formula; case; theory; remark; result
a-In–Ga–Zn–O with cation ratio In:Ga:Zn = 4:1:1; "O atom (bonded to 2 In, 1 Ga and 1 Zn; 2.94 Å from the defect) at interstitial H (charge +1; as a hydroxyl; nearest metals Ga at 2.5 Å, In at 2.5 Å, In at 2.5 Å, Zn at 2.7 Å and In at 3.3 Å)"; DFT-r2SCAN; "such values missed their lab check; a learned potential made the glass; the sign means little, as η is near 1"; "C_Q(¹⁷O) 2.95 MHz; EFG tensor asymmetry 0.98"
non-crystalline In-Zn oxide of metal composition In:Zn = 1:2; "O atom (bonded to 4 Zn; 2.78 Å from the defect) at an O vacancy holding two H (charge 0; as two H on metals; the missing O was bonded to 2 In and 2 Zn; nearest metals Zn at 1.9 Å, In at 2.1 Å, In at 2.2 Å, Zn at 3.0 Å and Zn at 3.3 Å)"; HSE06 on r2SCAN geometries; "such values missed their lab check; a learned potential made the glass; the sign means little, as η is near 1"; C_Q(¹⁷O) 1.30 MHz
non-crystalline In-Ga oxide of metal composition In:Ga = 3:1; O atom (bonded to 3 In and 1 Ga at 1.89 to 2.27 Å), defect-free, melt-quenched sample 1; LAK on r2SCAN geometries; "such values missed their lab check; a learned potential made the glass"; C_Q(¹⁷O) 2.79 MHz
amorphous InGaZnO4 of low density (5.24 g/cm³); "O atom (bonded to 1 In, 1 Ga and 1 Zn; 2.85 Å from the defect) at an O vacancy holding one H (charge +1; as H on metal; the missing O was bonded to 1 In, 1 Ga and 1 Zn; nearest metals Ga at 1.6 Å, Zn at 2.1 Å, In at 2.5 Å, Zn at 3.0 Å and In at 3.6 Å)"; LAK on r2SCAN geometries; "such values missed their lab check; a learned potential made the glass"; C_Q(¹⁷O) 4.98 MHz
a-In–Ga–Zn–O with cation ratio In:Ga:Zn = 1:3:2; "O atom (bonded to 1 Ga and 2 Zn; 2.00 Å from the defect) at interstitial H (charge +1; as a hydroxyl; nearest metals Ga at 2.5 Å, In at 2.6 Å, Zn at 2.7 Å, Ga at 2.9 Å and Ga at 3.3 Å)"; DFT-r2SCAN; "such values missed their lab check; a learned potential made the glass"; "C_Q(¹⁷O) 3.27 MHz; EFG tensor asymmetry 0.69"
a-In–Ga–Zn–O with cation ratio In:Ga:Zn = 2:1:1; "O atom (bonded to 1 In, 1 Ga and 1 Zn; 2.70 Å from the defect) at an O vacancy holding one H (charge +1; as H on metal; the missing O was bonded to 2 Ga and 1 Zn; nearest metals Ga at 1.8 Å, Zn at 1.9 Å, Ga at 2.6 Å, Ga at 2.7 Å and Ga at 3.7 Å)"; HSE06 on r2SCAN geometries; "such values missed their lab check; a learned potential made the glass"; C_Q(¹⁷O) 4.95 MHz
amorphous In-Zn oxide (In:Zn = 1:5); "O atom (bonded to 1 In and 3 Zn; 3.82 Å from the defect) at an O vacancy holding one H (charge +1; as H on metal; the missing O was bonded to 1 In and 3 Zn; nearest metals Zn at 1.9 Å, Zn at 2.0 Å, In at 2.4 Å, Zn at 2.8 Å and Zn at 3.1 Å)"; HSE06 on r2SCAN geometries; "such values missed their lab check; a learned potential made the glass"; C_Q(¹⁷O) -2.79 MHz
non-crystalline In-Zn oxide of metal composition In:Zn = 5:1; "O atom (bonded to 3 In and 1 Zn; 3.29 Å from the defect) at an O vacancy holding two H (charge +2; as one H on metal and a hydroxyl; the missing O was bonded to 3 In; nearest metals In at 2.1 Å, In at 2.1 Å, In at 2.3 Å, In at 3.4 Å and In at 3.6 Å)"; DFT-r2SCAN; "such values missed their lab check; a learned potential made the glass; includes a lasting rearrangement of the glass"; "C_Q(¹⁷O) 3.84 MHz; EFG tensor asymmetry 0.30"
a-In–Ga–Zn–O with cation ratio In:Ga:Zn = 3:1:2; "O atom (bonded to 2 In, 1 Ga and 1 Zn; 3.30 Å from the defect) at an O vacancy holding one H (charge -1; as H on metal; the missing O was bonded to 3 In and 1 Zn; nearest metals In at 1.7 Å, In at 2.1 Å, In at 2.5 Å, In at 2.7 Å and Zn at 3.7 Å)"; HSE06 on r2SCAN geometries; "such values missed their lab check; a learned potential made the glass; it may ionize in a larger cell; metals trap two of the electrons, and in HSE06 such forms are almost never as stable as charge +1"; C_Q(¹⁷O) 3.25 MHz
amorphous In2O3; "O atom (bonded to 4 In; 3.12 Å from the defect) at interstitial H (charge -1; as H on metal; nearest metals In at 1.8 Å, In at 2.0 Å, In at 2.5 Å, In at 3.3 Å and In at 3.7 Å)"; LAK on r2SCAN geometries; "such values missed their lab check; a learned potential made the glass; usually not the lowest form at this charge"; C_Q(¹⁷O) 2.22 MHz
amorphous Ga2O3; "O atom (bonded to 3 Ga; 3.02 Å from the defect) at an O vacancy holding one H (charge -1; as H on metal; the missing O was bonded to 3 Ga; nearest metals Ga at 1.6 Å, Ga at 1.6 Å, Ga at 2.1 Å, Ga at 3.3 Å and Ga at 3.4 Å)"; HSE06 on r2SCAN geometries; "such values missed their lab check; a learned potential made the glass; metals trap two of the electrons, and in HSE06 such forms are almost never as stable as charge +1"; C_Q(¹⁷O) 6.50 MHz
amorphous In-Ga-Zn oxide (In:Ga:Zn = 1:1:2); "O atom (bonded to 1 In, 1 Ga and 2 Zn; 3.01 Å from the defect) at an O vacancy holding one H (charge -1; as H on metal; the missing O was bonded to 3 In and 1 Zn; nearest metals Zn at 1.9 Å, In at 2.2 Å, In at 2.6 Å, In at 3.1 Å and Zn at 3.7 Å)"; DFT-r2SCAN; "such values missed their lab check; a learned potential made the glass; metals trap two of the electrons, and in HSE06 such forms are almost never as stable as charge +1; includes a lasting rearrangement of the glass"; "C_Q(¹⁷O) -1.99 MHz; EFG tensor asymmetry 0.70"
non-crystalline Ga-Zn oxide of metal composition Ga:Zn = 1:5; "O atom (neighbours Zn at 1.92 Å (which has 4 O), Zn at 1.95 Å (4 O), Zn at 1.96 Å (4 O), Zn at 2.10 Å (3 O); 2.55 Å from the defect) at interstitial H (charge -1; as H on metal; nearest metals Zn at 1.7 Å, Zn at 2.0 Å, Zn at 2.2 Å, Zn at 3.0 Å and Ga at 3.2 Å)"; DFT-r2SCAN; "such values missed their lab check; a learned potential made the glass; usually not the lowest form at this charge"; "C_Q(¹⁷O) -2.36 MHz; EFG tensor asymmetry 0.85"
non-crystalline Ga-Zn oxide of metal composition Ga:Zn = 5:1; "O atom (bonded to 3 Ga; 3.53 Å from the defect) at interstitial H (charge -1; as a hydroxyl; nearest metals Ga at 2.3 Å, Zn at 2.8 Å, Ga at 3.0 Å, Ga at 3.1 Å and Ga at 3.1 Å)"; LAK on r2SCAN geometries; "such values missed their lab check; a learned potential made the glass; metals trap two of the electrons, and in HSE06 such forms are almost never as stable as charge +1"; C_Q(¹⁷O) 4.97 MHz
non-crystalline In-Ga oxide of metal composition In:Ga = 2:1; "O atom (bonded to 1 In and 2 Ga; 2.75 Å from the defect) at an O vacancy (charge +2; the missing O was bonded to 1 In and 2 Ga; nearest metals Ga at 2.3 Å, Ga at 2.4 Å, In at 2.4 Å, Ga at 3.1 Å and Ga at 3.1 Å)"; HSE06 on r2SCAN geometries; "such values missed their lab check; a learned potential made the glass; the structure isn't a minimum in HSE06; includes a lasting rearrangement of the glass"; C_Q(¹⁷O) 6.38 MHz
amorphous In-Ga-Zn oxide (In:Ga:Zn = 1:4:1); "O atom (bonded to 1 In and 2 Ga; 2.44 Å from the defect) at interstitial H (charge +1; as a hydroxyl; nearest metals Ga at 2.5 Å, Zn at 2.5 Å, In at 3.0 Å, Ga at 3.4 Å and In at 3.4 Å)"; HSE06 on r2SCAN geometries; "such values missed their lab check; a learned potential made the glass"; C_Q(¹⁷O) 5.32 MHz